{"formula": "CoNiCu", "sg": "P4/nmm", "xc": "vdW-DF-cx", "average DOS within approximately ±0.2 eV of the Fermi level [states/eV per atom]": 0.919, "spin polarization P close to the Fermi level [%]": -62.03, "maximum site-projected spin moment [μB]": 1.616}
{"formula": "Pd₂PtFeMn₂", "sg": "P4mm", "case": "[110] axis strained by +3%, remaining dimensions unchanged", "xc": "GGA-PBEsol", "remark": "not the ground state", "average DOS within approximately ±0.2 eV of the Fermi level [states/eV per atom]": 0.606, "spin polarization P close to the Fermi level [%]": -50.64, "maximum site-projected spin moment [μB]": 3.847, "energy difference ΔE with respect to the unstrained lattice [meV atom⁻¹]": 8.777, "stress along the uniaxial loading direction (positive for tension) [GPa]": 6.684}
{"formula": "AlHfTi2N4", "sg": "P2/m", "case": "on the lattice of ScHfTi2N4", "xc": "r²SCAN", "average DOS within approximately ±0.2 eV of the Fermi level [states/eV per atom]": 0.418}
{"formula": "TiVSe₃Te", "sg": "Pm", "xc": "rev-vdW-DF2", "average DOS within approximately ±0.2 eV of the Fermi level [states/eV per atom]": 0.595, "spin polarization P close to the Fermi level [%]": 46.16, "maximum site-projected spin moment [μB]": 1.103}
{"formula": "Mo₂Ca₂NO₅", "sg": "P4/mmm", "xc": "r2SCAN+rVV10", "average DOS within approximately ±0.2 eV of the Fermi level [states/eV per atom]": 0.228}
{"formula": "Pd₄TiSc₃", "sg": "I4/mmm", "xc": "rMS-RPBEl", "average DOS within approximately ±0.2 eV of the Fermi level [states/eV per atom]": 0.830}
{"formula": "PtFeTi₂", "sg": "P4/mmm", "xc": "r2SCAN+SOC", "average DOS within approximately ±0.2 eV of the Fermi level [states/eV per atom]": 0.811}
{"formula": "Ga₄Ni₅Mn", "sg": "P4/mmm", "case": "at 20 gigapascals", "xc": "SOGGA", "average DOS within approximately ±0.2 eV of the Fermi level [states/eV per atom]": 0.500, "spin polarization P close to the Fermi level [%]": -8.18, "maximum site-projected spin moment [μB]": 3.164}